Computed values

Calculations on an Al-site vacancy (VAl) in Ag2Al2TeS3 in C2, no. 5 with hybrid DFT (HSE06) yield an ε(1+/1-) − E_v of 0.94 eV and an E_c − ε(1+/1-) of 1.66 eV.
Calculations on Co on the Al site (CoAl) in La4Al2O9 in P2_1/c, no. 14 (Wyck. 4e, frac. coords [0.15, 0.19, 0.62]) with r2SCAN with HSE06 band edges yield an ε(2+/1+) − E_v of 0.60 eV.
Calculations on vanadium on the Bi site in rhombohedral silver bismuth selenide in R-3m, no. 166 with hybrid DFT (HSE06) yield an ε(0/1-) − E_v of 0.26 eV and an E_c − ε(0/1-) of 0.47 eV.
Calculations on interstitial S (S_i) in MgZn3S4 in P-43m, no. 215 with r2SCAN with HSE06 band edges yield an ε(0/2-) − E_v of 3.03 eV and an E_c − ε(0/2-) of 0.54 eV.
Calculations on O on the N site (ON) in MoN2 (molybdenum dinitride) in P6_3/mmc, no. 194 with hybrid DFT (HSE06) yield an ε(1+/0) − E_v of 0.82 eV, an E_c − ε(1+/0) of 0.76 eV, an ε(0/1-) − E_v of 0.92 eV and an E_c − ε(0/1-) of 0.66 eV.
With r2SCAN with HSE06 band edges, we obtain for F on O's site in rhombohedral BaBiO3 in R-3 (remark: further charges may be stable) an ε(1+/1-) − E_v of 0.73 eV and an E_c − ε(1+/1-) of 0.03 eV.
Calculations on Nb on the Si site (NbSi) in Si5O(PO4)6 (silicon oxide phosphate) in R-3, no. 148 (6c position, (x, y, z) = (0, 0, 0.18)) with r2SCAN with HSE06 band edges yield an ε(1+/0) − E_v of 4.20 eV, an E_c − ε(1+/0) of 3.64 eV, an ε(0/1-) − E_v of 5.77 eV, an E_c − ε(0/1-) of 2.07 eV, an ε(1-/2-) − E_v of 5.94 eV and an E_c − ε(1-/2-) of 1.90 eV.
Calculations on vanadium on the Mg site in Mg2ZnO3 in Cmc2_1, no. 36 with r2SCAN with HSE06 band edges (remark: further charges may be stable) yield an ε(3+/2+) − E_v of 1.16 eV, an E_c − ε(3+/2+) of 3.14 eV, an ε(2+/1+) − E_v of 2.11 eV and an E_c − ε(2+/1+) of 2.18 eV.
Calculations on F on As's site in SrZnAsF in P4/nmm with r2SCAN with HSE06 band edges (remark: further charges may be stable) yield an ε(2+/0) − E_v of 0.20 eV.
With hybrid DFT (HSE06), we obtain for a Cd substitutional (CdSi) in diamond cubic silicon an ε(1+/0) − E_v of 0.23 eV, an E_c − ε(1+/0) of 0.91 eV, an ε(0/1-) − E_v of 0.55 eV, an E_c − ε(0/1-) of 0.60 eV, an ε(1-/2-) − E_v of 1.03 eV and an E_c − ε(1-/2-) of 0.12 eV. Experiment gives Si (Fd-3m) a defect level above the valence band of 0.55 eV (for Cd, acceptor), a defect level below the conduction band of 0.45 eV (for Cd, acceptor), a defect level above the valence band of 0.55 eV (for Cd, double acceptor, singly charged level) and a defect level below the conduction band of 0.45 eV (for Cd, double acceptor, doubly charged level).
With hybrid DFT (HSE06), we obtain for Sb on the Sn site (SbSn) in Ag2BeSnSe4 in I-4, no. 82 an ε(1+/0) − E_v of 0.90 eV, an E_c − ε(1+/0) of 0.53 eV, an ε(0/1-) − E_v of 1.33 eV and an E_c − ε(0/1-) of 0.10 eV.
Calculations on Cl on S's site in 1T-PtS2 in P-3m1 with DD-RSH-CAM (remark: further charges may be stable) yield an ε(1+/0) − E_v of 0.49 eV and an E_c − ε(1+/0) of 0.58 eV.
Calculations on interstitial H in BiGeTe3 in P-31m with hybrid DFT (HSE06) yield an ε(1+/1-) − E_v of 0.37 eV and an E_c − ε(1+/1-) of 0.38 eV.
Calculations on Ba on the Si site (BaSi) in 3C-silicon carbide in F-43m, no. 216 with hybrid DFT (HSE06) yield an ε(2+/1+) − E_v of 0.79 eV, an E_c − ε(2+/1+) of 1.44 eV, an ε(1+/0) − E_v of 1.31 eV, an E_c − ε(1+/0) of 0.92 eV, an ε(0/1-) − E_v of 1.76 eV and an E_c − ε(0/1-) of 0.47 eV.
With hybrid DFT (HSE06), we obtain for Si vacancy in Ba3CaSi2 in Ibam (remark: further charges may be stable) an ε(2+/1+) − E_v of 0.18 eV and an E_c − ε(2+/1+) of 0.16 eV.
Calculations on interstitial O (O_i) in C-type lutetium pyrosilicate with r2SCAN with HSE06 band edges (remark: further charges may be stable) yield an ε(2+/1+) − E_v of 0.42 eV.
With hybrid DFT (HSE06), we obtain for Ni at an interstitial site (Ni_i) in zincblende gallium antimonide in F-43m, no. 216 (remark: further charges may be stable) an ε(1+/0) − E_v of 0.30 eV and an E_c − ε(1+/0) of 0.58 eV.
Calculations on interstitial P (P_i) in zincblende indium phosphide with hybrid DFT (HSE06) yield an ε(3+/2+) − E_v of 0.18 eV, an E_c − ε(3+/2+) of 1.24 eV, an ε(2+/1+) − E_v of 0.22 eV, an E_c − ε(2+/1+) of 1.19 eV, an ε(1+/0) − E_v of 0.73 eV and an E_c − ε(1+/0) of 0.69 eV.
Calculations on S on P's site in Ba3(BO3)P in P63/mmc with r2SCAN with HSE06 band edges (remark: further charges may be stable) yield an ε(1+/0) − E_v of 2.21 eV.
Calculations on As on Te's site in Nb2SiTe4 in P21/c (site 4e at 0.38 0.52 0.62) with hybrid DFT (HSE06) yield an ε(0/1-) − E_v of 0.06 eV and an E_c − ε(0/1-) of 0.31 eV.
With r2SCAN with HSE06 band edges, we obtain for vanadium on the Y site in Rb2TbYO4 in P-3m1, no. 164 (remark: 4f levels left out) an ε(2+/1+) − E_v of 2.24 eV, an E_c − ε(2+/1+) of 3.07 eV, an ε(1+/0) − E_v of 2.82 eV, an E_c − ε(1+/0) of 2.48 eV, an ε(0/1-) − E_v of 3.91 eV and an E_c − ε(0/1-) of 1.39 eV.
With DFT (r2SCAN), we obtain for F on O's site next to N on O's site in alpha-quartz SiO2 in P3221 (remark: F_O–N_O(+1) is lower with its parts further apart) an ε(2+/1+) − E_v of -0.26 eV.
Calculations on Sn on the As site (SnAs) in boron subarsenide (B6As) with DD-RSH-CAM yield an ε(1+/0) − E_v of 0.33 eV, an E_c − ε(1+/0) of 3.21 eV, an ε(0/1-) − E_v of 1.20 eV and an E_c − ε(0/1-) of 2.34 eV.
Calculations on Ni on the Mg site (NiMg) in hexagonal perovskite Ba3MgSb2O9 with r2SCAN with HSE06 band edges yield an ε(0/2-) − E_v of 4.42 eV and an E_c − ε(0/2-) of 0.40 eV.
Calculations on Zr on the La site (ZrLa) in double perovskite La2ZnPtO6 with r2SCAN with HSE06 band edges (remark: further charges may be stable) yield an ε(1+/1-) − E_v of 2.56 eV and an E_c − ε(1+/1-) of 0.79 eV.
With hybrid DFT (HSE06), we obtain for an As-site vacancy (VAs) in Hf2RhIrAs2 in Pm, no. 6 (1b position, fractional coordinates 0.62, 0.5, 0.38) an ε(1+/0) − E_v of 0.49 eV and an E_c − ε(1+/0) of 0.07 eV.
With r2SCAN with HSE06 band edges, we obtain for Fe on the Sc site (FeSc) in Sr6Sc2Al4O15 in C2, no. 5 an ε(2+/1+) − E_v of 0.57 eV.
With r2SCAN with HSE06 band edges, we obtain for interstitial As in Ag2VO2(AsO4) in P-1 (remark: further charges may be stable) an ε(3+/2+) − E_v of 1.11 eV, an E_c − ε(3+/2+) of 1.79 eV, an ε(2+/1+) − E_v of 1.74 eV and an E_c − ε(2+/1+) of 1.17 eV.
Calculations on Nb on the Mo site (NbMo) in MoO3 (molybdenum trioxide) in Pna2_1, no. 33 with r2SCAN with HSE06 band edges yield an ε(3+/2+) − E_v of 0.90 eV and an E_c − ε(3+/2+) of 2.18 eV.
With r2SCAN with HSE06 band edges, we obtain for a Ti-site vacancy (VTi) in LiNbO3-type zinc metatitanate an ε(1+/0) − E_v of 1.50 eV, an E_c − ε(1+/0) of 3.07 eV, an ε(0/4-) − E_v of 1.57 eV and an E_c − ε(0/4-) of 3.00 eV.
With hybrid DFT (HSE06), we obtain for Bi on Pd's site in BiCuPdSe3 in P212121 an ε(1+/0) − E_v of 0.47 eV, an E_c − ε(1+/0) of 0.54 eV, an ε(0/1-) − E_v of 0.51 eV and an E_c − ε(0/1-) of 0.49 eV.
Calculations on a S-site vacancy (VS) in Bi2AsS2 in C2/m, no. 12 (Wyckoff 4i, at 0.33 0 0.42 in direct coordinates) with hybrid DFT (HSE06) (remark: further charges may be stable) yield an ε(2+/0) − E_v of 0.02 eV and an E_c − ε(2+/0) of 0.65 eV.